Calculated properties

crystal & case & theory & remark & XPS chemical shift of Hf 4f7/2 from the substrate component [eV] & initial-state contribution to the Hf 4f7/2 core-level shift relative to the substrate peak [eV] & screening component of the substrate-referenced hafnium 4f7/2 binding-energy shift [eV] \\
\hline
hydroxylated monoclinic HfO2(-111) surface (2.3 terminal OH/nm², 2.3 bridging OH/nm²) & surface Hf atom (bonded to 6 O, and to O of the adsorbate; 1.8 Å below the adsorbate-free surface's top heavy atom; one of 2 alike) beside reacted EtCOOH (split into C3H5O2 (on Hf) and H (on O)), adsorbate coverage of 0.76 per nm² & r2SCAN ΔSCF on r2SCAN+rVV10 geometries & its lab check passed, but had no case like this; other products may be lower; less sure for a transition metal in a compound & 0.12 & 0.05 & 0.07 \\